DFT results

Within r²SCAN+rVV10 on rescaled rev-vdW-DF2 geometries, the outward F diffusion step at the NiSi(010) surface terminated by Ni and Si (axes b < a < c, weakest-bound atom of a 5.2 F atoms/nm² adlayer (3 per cell), rest left on the surface, from its most stable site within 2.15 Å below the surface to its most stable surface site) (remark: not checked against measurements; a host atom moved far off its site; metastable, as a structure with a displaced host atom lies lower; the saddle leads to a state with a displaced host atom; not the effective barrier, as the route passes a lower minimum that would trap the atom) is found to have an energy of the saddle point relative to the starting site, without zero-point energy of 0.13 eV. F migration (outward) at RuAl(100) (Al termination) (7 F adatoms per cell (9.8 nm⁻²), the most weakly bound one resurfacing from its preferred site at most 2.15 Å deep to its preferred surface site while the rest remain adsorbed) was studied in rev-vdW-DF2 (remark: not checked against measurements; the saddle leads to a state with another adatom moved; not the effective barrier, as the route passes a lower minimum that would trap the atom), where its energy of the saddle point relative to the starting site, without zero-point energy equals 0.05 eV. Within RPBE on rescaled rev-vdW-DF2 geometries, inward diffusion of Cl at the Si-terminated C49-TiSi2(021) surface (axes a < c < b, 1.2 Cl atoms/nm², from its most stable site up to 2.37 Å deep to that 2.37 to 4.73 Å deep) (remark: not checked against measurements; the real surface would probably be partly covered by its own adatoms; metastable, as a structure with a displaced host atom lies over 1 eV lower; the saddle leads to a state with a displaced host atom; not the effective barrier, as the route passes a lower minimum that would trap the atom) is found to have an energy of the saddle point relative to the starting site, without zero-point energy of 1.79 eV. near-surface diffusion of atomic O into the Ru(10-10) slab (1.4 O atoms/nm², from the lowest-energy site within 2.15 Å below the surface to the lowest-energy site at a depth of 2.15–4.3 Å) was studied in RPBE on rescaled rev-vdW-DF2 geometries (remark: not checked against measurements; not the effective barrier, as the route passes a lower minimum that would trap the atom), where its energy of the saddle point relative to the starting site, without zero-point energy equals 1.73 eV. Within rev-vdW-DF2, indiffusion of atomic fluorine at the aluminum/cobalt-terminated CoAl(110) surface (weakest-bound of 3 F adatoms per supercell (4.4 atoms/nm²), from its preferred subsurface site in the top 2.15 Å to its preferred site 2.15 to 4.3 Å below the surface, others still adsorbed) (remark: not checked against measurements; a lower route may have been missed; the saddle leads to a state with a displaced host atom; not the effective barrier, as the route passes a lower minimum that would trap the atom) is found to have an energy of the saddle point relative to the starting site, without zero-point energy of 0.11 eV. Within RPBE on rescaled rev-vdW-DF2 geometries, migration of the S atom deeper into PtSi at its Si-terminated (011) surface (a, b, c labelled so that b < a < c, 1.3 S atoms per square nanometre, from the lowest-energy site no deeper than 2.37 Å to the lowest-energy site between 2.37 and 4.73 Å deep) (remark: not checked against measurements; a host atom moved far off its site; metastable, as a structure with a displaced host atom lies lower; the saddle leads to a state with a displaced host atom; not the effective barrier, as the route passes a lower minimum that would trap the atom) is found to have an energy of the saddle point relative to the starting site, without zero-point energy of 0.81 eV. diffusion of subsurface Cl toward the Si-terminated tetragonal MoSi2(112) surface (chlorine at 1.2 atoms/nm², resurfacing from the most favorable site at most 2.15 Å deep to the most favorable surface site) was studied in r²SCAN+rVV10 on rescaled rev-vdW-DF2 geometries (remark: not checked against measurements; a host atom moved far off its site; metastable, as a structure with a displaced host atom lies over 1 eV lower; a lower route may have been missed; the saddle leads to a state with a displaced host atom; not the effective barrier, as the route passes a lower minimum that would trap the atom), where its energy of the saddle point relative to the starting site, without zero-point energy equals 0.14 eV. C migration (outward) at NiSi2(111) (Si termination) (2.0 C atoms/nm², from the lowest-energy site at a depth of 2.58–5.16 Å to the lowest-energy site within 2.58 Å below the surface) was studied in BEEF-vdW on rescaled rev-vdW-DF2 geometries (remark: not checked against measurements; a whole plane shifted sideways, so it may depend on the slab's size; not the effective barrier, as the route passes a lower minimum that would trap the atom), where its energy of the saddle point relative to the starting site, without zero-point energy equals 0.47 eV. near-surface diffusion of atomic B into the Ir(100) slab (1.7 B atoms/nm², from the lowest-energy site within 2.15 Å below the surface to the lowest-energy site at a depth of 2.15–4.3 Å) was studied in BEEF-vdW on rescaled rev-vdW-DF2 geometries (remark: not checked against measurements; the real surface reconstructs, unlike this one; a host atom moved far off its site; the saddle leads to a state with a displaced host atom; not the effective barrier, as the route passes a lower minimum that would trap the atom), where its energy of the saddle point relative to the starting site, without zero-point energy equals 1.74 eV. outward diffusion of F at the Al-terminated Al3Ti(110) surface (the most weakly bound atom of an adsorbed layer of 5.7 F atoms/nm² (4 per cell), with the others left on the surface, from its most stable site 2.15 to 5 Å deep to that up to 2.15 Å deep) was studied in rev-vdW-DF2 (remark: not checked against measurements; not the effective barrier, as the route passes a lower minimum that would trap the atom), where its energy of the saddle point relative to the starting site, without zero-point energy equals 0.11 eV. Within RPBE on rescaled rev-vdW-DF2 geometries, migration of the Cl atom deeper into TaSi2 at its Si-terminated (10-12) surface (1.0 Cl atoms/nm², from the lowest-energy site within 2.15 Å below the surface to the lowest-energy site at a depth of 2.15–4.3 Å) (remark: not checked against measurements; a host atom moved far off its site; metastable, as a structure with a displaced host atom lies over 1 eV lower; the saddle leads to a state with a displaced host atom; not the effective barrier, as the route passes a lower minimum that would trap the atom) is found to have an energy of the saddle point relative to the starting site, without zero-point energy of 1.51 eV. Within r²SCAN+rVV10 on rescaled rev-vdW-DF2 geometries, inward transport of atomic oxygen at the silicon-terminated (112) facet of WSi2 in its tetragonal form (1.2 O atoms/nm², from the lowest-energy site within 2.15 Å below the surface to the lowest-energy site at a depth of 2.15–4.3 Å) (remark: not checked against measurements; a host atom moved far off its site; not the effective barrier, as the route passes a lower minimum that would trap the atom) is found to have an energy of the saddle point relative to the starting site, without zero-point energy of 1.22 eV. outward diffusion of N at the Al/Rh-terminated RhAl(110) surface (the most weakly bound atom of an adsorbed layer of 5.3 N atoms/nm² (4 per cell), with the others left on the surface, from its most stable site up to 2.15 Å deep to that on the surface) was studied in BEEF-vdW on rescaled rev-vdW-DF2 geometries (remark: not checked against measurements; the highest saddle may be that of a move along the surface; not the effective barrier, as the route passes a lower minimum that would trap the atom), where its energy of the saddle point relative to the starting site, without zero-point energy equals 0.42 eV. Within BEEF-vdW on rescaled rev-vdW-DF2 geometries, Si migration (outward) at Al3Ta(110) (Al termination) (1.4 Si per nm², outward diffusion, most stable site at 2.15–5 Å depth to most stable site on the surface) (remark: not checked against measurements; metastable, as a structure with a displaced host atom lies over 1 eV lower; the saddle leads to a state with a displaced host atom; not the effective barrier, as the route passes a lower minimum that would trap the atom) is found to have an energy of the saddle point relative to the starting site, without zero-point energy of 0.44 eV. Within RPBE on rescaled rev-vdW-DF2 geometries, inward diffusion of H at the Ni-terminated δ-Ni2Si(100) surface (axes b < a < c, the most weakly bound atom of an adsorbed layer of 9.6 H atoms/nm² (5 per cell), with the others left on the surface, from its most stable site up to 2.15 Å deep to that 2.15 to 4.3 Å deep) (remark: not checked against measurements; not the effective barrier, as the route passes a lower minimum that would trap the atom) is found to have an energy of the saddle point relative to the starting site, without zero-point energy of 0.60 eV. inward diffusion of C at the N-terminated ε-TaN(10-11) surface (1.2 C atoms/nm², from its most stable site up to 2.15 Å deep to that 2.15 to 4.3 Å deep) was studied in r²SCAN+rVV10 on rescaled rev-vdW-DF2 geometries (remark: not checked against measurements; a host atom moved far off its site; metastable, as a structure with a displaced host atom lies lower; the saddle leads to a state with a displaced host atom; not the effective barrier, as the route passes a lower minimum that would trap the atom), where its energy of the saddle point relative to the starting site, without zero-point energy equals 3.07 eV.